First-principles data

formula, space group, system, method, remark, result
(100)-oriented monoclinic W3Mo2 surface, C2/m, 19.5 Å film, DFT (PBE), -, electron work function 4.3 eV
Y2ScAlN4, R3m, -, DFT (PBE), without LO-TO splitting, top zone-centre optical mode 624 1/cm